Calculated properties

Q: What does r2SCAN meta-GGA give for Au<sub>3</sub>Mg (space group P6<sub>3</sub>/mmc)?
A: The bulk modulus K is 126 GPa.

Task: estimate the r2SCAN+rVV10 result for HgKSb (space group P6<sub>3</sub>/mmc).
Answer: bulk modulus K 26 GPa

Task: estimate the r2SCAN meta-GGA result for LaFe2Al8 (space group Pbam).
Answer: bulk modulus K 96 GPa

Task: estimate the r2SCAN+U result for LaCuO3 (space group Pm-3m).
Answer: bulk modulus K 192 GPa

Task: estimate the r2SCAN+U+rVV10 result for MoY<sub>2</sub>O<sub>6</sub> (space group C2/c).
Answer: bulk modulus K 132 GPa

Q: What does r2SCAN meta-GGA give for Ga<sub>3</sub>Rh<sub>6</sub>Mn<sub>6</sub>Ge (space group R-3m)?
A: The bulk modulus K is 159 GPa.

Task: estimate the r2SCAN+rVV10 result for Sc<sub>6</sub>Sb<sub>5</sub>Te (space group C2/m).
Answer: bulk modulus K 73 GPa

Experiment gives CdTe (F-43m) a bulk modulus of 42 GPa (cubic ZnS type, mean cation polyhedral modulus, equals crystal's by symmetry).
Task: estimate the r2SCAN meta-GGA result for zinc-blende cadmium telluride.
Answer: bulk modulus K 40 GPa

Task: estimate the r2SCAN meta-GGA result for Ta<sub>2</sub>HfP (space group Cmcm).
Answer: bulk modulus K 198 GPa

Q: What does r2SCAN meta-GGA give for Zn2SiO4 (space group R-3)?
A: The bulk modulus K is 138 GPa.

Task: estimate the r2SCAN meta-GGA result for AgNi<sub>3</sub>N (space group Pm-3m).
Answer: bulk modulus K 207 GPa

Task: estimate the r2SCAN meta-GGA result for ReGdBa<sub>2</sub>O<sub>6</sub> (space group Fm-3m).
Answer: bulk modulus K 149 GPa